Computed values

1. amorphous In-Zn oxide (In:Zn = 5:1), O atom (bonded to 2 In and 2 Zn; 3.61 Å from the defect) at an O vacancy (charge +2; the missing O was bonded to 2 In and 1 Zn; nearest metals Zn at 2.3 Å, In at 2.5 Å, In at 2.9 Å, Zn at 3.2 Å and In at 3.2 Å): LAK on r2SCAN geometries (remark: such values missed their lab check; a learned potential made the glass) electric quadrupole coupling constant C_Q of the O-17 nucleus 1.88 MHz
2. amorphous In-Zn mixed oxide with a molar In-to-Zn ratio of 2:1, O atom (bonded to 4 In; 3.57 Å from the defect) at an O vacancy holding one H (charge +1; as H on metal; the missing O was bonded to 4 In; nearest metals In at 1.9 Å, In at 2.4 Å, In at 2.4 Å, In at 2.8 Å and Zn at 3.5 Å): LAK on r2SCAN geometries (remark: such values missed their lab check; a learned potential made the glass) electric quadrupole coupling constant C_Q of the O-17 nucleus -1.61 MHz
3. a-In–Ga–Zn–O with cation ratio In:Ga:Zn = 1:4:1, O atom (bonded to 1 In and 2 Ga; 2.83 Å from the defect) at an O vacancy holding one H (charge +1; as H on metal; the missing O was bonded to 1 In and 3 Ga; nearest metals Ga at 1.9 Å, Ga at 2.1 Å, Ga at 2.5 Å, In at 2.5 Å and Ga at 3.2 Å): r2SCAN (remark: such values missed their lab check; a learned potential made the glass) electric quadrupole coupling constant C_Q of the O-17 nucleus 5.59 MHz, electric field gradient asymmetry parameter 0.32
4. a-In–Ga–Zn–O with cation ratio In:Ga:Zn = 2:1:3, O atom (neighbours Ga at 1.84 Å (which has 4 O), Zn at 2.01 Å (3 O), Zn at 2.07 Å (4 O), In at 2.23 Å (6 O); 2.29 Å from the defect) at an O vacancy (charge +2; the missing O was bonded to 1 Ga and 2 Zn; nearest metals Zn at 2.0 Å, Ga at 2.4 Å, Zn at 2.7 Å, Zn at 2.8 Å and Ga at 3.3 Å): LAK on r2SCAN geometries (remark: such values missed their lab check; a learned potential made the glass; includes a lasting rearrangement of the glass) electric quadrupole coupling constant C_Q of the O-17 nucleus -2.45 MHz, electric field gradient asymmetry parameter 0.33
5. amorphous In-Ga mixed oxide with a molar In-to-Ga ratio of 1:1, O atom (bonded to 1 In and 2 Ga; 3.28 Å from the defect) at an O vacancy with one H 3.3 Å away (charge -1; as H on metal; the missing O was bonded to 1 In and 2 Ga; the metals nearest to the vacant site are In at 1.5 Å, Ga at 1.7 Å, Ga at 2.7 Å, Ga at 3.5 Å and In at 3.7 Å): r2SCAN (remark: such values missed their lab check; a learned potential made the glass; metals trap two of the electrons, and in HSE06 such forms are almost never as stable as charge +1) electric quadrupole coupling constant C_Q of the O-17 nucleus 5.15 MHz, electric field gradient asymmetry parameter 0.73
6. amorphous Ga-Zn mixed oxide with a molar Ga-to-Zn ratio of 5:1, O atom (bonded to 3 Ga; 3.41 Å from the defect) at an O vacancy (charge 0; the missing O was bonded to 3 Ga; nearest metals Ga at 1.5 Å, Ga at 1.7 Å, Ga at 2.4 Å, Ga at 3.1 Å and Ga at 3.4 Å): LAK on r2SCAN geometries (remark: such values missed their lab check; a learned potential made the glass) electric quadrupole coupling constant C_Q of the O-17 nucleus 4.54 MHz
7. amorphous InGaZnO4, O atom (bonded to 2 In, 1 Ga and 1 Zn; 2.82 Å from the defect) at an O vacancy with one H 2.7 Å away (charge -1; as H on metal; the missing O was bonded to 1 In and 2 Zn; the metals nearest to the vacant site are Zn at 1.2 Å, Zn at 1.8 Å, In at 2.3 Å, Ga at 2.9 Å and Ga at 2.9 Å): LAK on r2SCAN geometries (remark: such values missed their lab check; a learned potential made the glass; metals trap two of the electrons, and in HSE06 such forms are almost never as stable as charge +1) electric quadrupole coupling constant C_Q of the O-17 nucleus -1.70 MHz
8. amorphous In-Ga oxide (In:Ga = 1:5), O atom (bonded to 4 Ga; 2.24 Å from the defect) at an O vacancy (charge +2; the missing O was bonded to 3 Ga; nearest metals Ga at 1.6 Å, Ga at 2.0 Å, Ga at 2.1 Å, In at 2.9 Å and Ga at 3.6 Å): HSE06 on r2SCAN geometries (remark: such values missed their lab check; a learned potential made the glass) electric quadrupole coupling constant C_Q of the O-17 nucleus 4.06 MHz
9. a-In–Ga–Zn–O with cation ratio In:Ga:Zn = 3:2:1, O atom (bonded to 3 In at 2.06 to 2.13 Å), quenched structure 8, no defects: LAK on r2SCAN geometries (remark: such values missed their lab check; a learned potential made the glass) electric quadrupole coupling constant C_Q of the O-17 nucleus 4.19 MHz
10. a-In–Ga–Zn–O with cation ratio In:Ga:Zn = 4:1:1, O atom (bonded to 3 In and 1 Ga at 1.86 to 2.43 Å), quenched structure 6, no defects: r2SCAN with semicore states (remark: such values missed their lab check; a learned potential made the glass; the sign means little, as η is near 1) electric quadrupole coupling constant C_Q of the O-17 nucleus -2.65 MHz
11. amorphous In-Ga mixed oxide with a molar In-to-Ga ratio of 1:2, O atom (bonded to 1 In and 2 Ga; 3.42 Å from the defect) at an O vacancy (charge 0; the missing O was bonded to 2 In and 1 Ga; nearest metals In at 1.8 Å, Ga at 1.8 Å, In at 2.5 Å, Ga at 3.6 Å and Ga at 3.6 Å): r2SCAN (remark: such values missed their lab check; a learned potential made the glass) electric quadrupole coupling constant C_Q of the O-17 nucleus 4.15 MHz, electric field gradient asymmetry parameter 0.34
12. amorphous Ga-Zn mixed oxide with a molar Ga-to-Zn ratio of 2:1, O atom (bonded to 2 Ga and 1 Zn at 1.79 to 1.98 Å), quenched structure 7, no defects: r2SCAN with semicore states (remark: such values missed their lab check; a learned potential made the glass) electric quadrupole coupling constant C_Q of the O-17 nucleus 5.78 MHz
13. amorphous Ga-Zn mixed oxide with a molar Ga-to-Zn ratio of 1:5, O atom (bonded to 4 Zn; 2.93 Å from the defect) at an O vacancy holding two H (charge 0; as two H on metals; the missing O was bonded to 4 Zn; nearest metals Zn at 1.6 Å, Zn at 2.1 Å, Zn at 2.1 Å, Zn at 2.7 Å and Zn at 3.5 Å): r2SCAN (remark: such values missed their lab check; a learned potential made the glass; includes a lasting rearrangement of the glass) electric quadrupole coupling constant C_Q of the O-17 nucleus -2.19 MHz, electric field gradient asymmetry parameter 0.80
14. a-In–Ga–Zn–O with cation ratio In:Ga:Zn = 5:1:3, O atom (bonded to 3 In and 1 Ga; 3.04 Å from the defect) at an O vacancy holding two H (charge +2; as one H on metal and a hydroxyl; the missing O was bonded to 2 In and 2 Zn; nearest metals In at 1.9 Å, Zn at 2.1 Å, Zn at 2.2 Å, In at 2.6 Å and Zn at 3.7 Å): LAK on r2SCAN geometries (remark: such values missed their lab check; a learned potential made the glass) electric quadrupole coupling constant C_Q of the O-17 nucleus -1.44 MHz
15. amorphous In-Ga oxide (In:Ga = 2:1), O atom (bonded to 2 In and 2 Ga; 2.81 Å from the defect) at an O vacancy holding one H (charge -1; as H on metal; the missing O was bonded to 2 In and 2 Ga; nearest metals In at 1.6 Å, In at 2.0 Å, Ga at 2.2 Å, Ga at 3.0 Å and Ga at 3.3 Å): r2SCAN (remark: such values missed their lab check; a learned potential made the glass; it may ionize in a larger cell; metals trap two of the electrons, and in HSE06 such forms are almost never as stable as charge +1; includes a lasting rearrangement of the glass) electric quadrupole coupling constant C_Q of the O-17 nucleus 2.07 MHz, electric field gradient asymmetry parameter 0.83
16. amorphous In-Zn mixed oxide with a molar In-to-Zn ratio of 1:2, O atom (bonded to 2 In and 3 Zn; 2.84 Å from the defect) at an O vacancy (charge +2; the missing O was bonded to 2 In and 2 Zn; nearest metals In at 2.4 Å, Zn at 2.5 Å, Zn at 2.7 Å, In at 2.8 Å and Zn at 2.9 Å): LAK on r2SCAN geometries (remark: such values missed their lab check; a learned potential made the glass; includes a lasting rearrangement of the glass) electric quadrupole coupling constant C_Q of the O-17 nucleus 3.03 MHz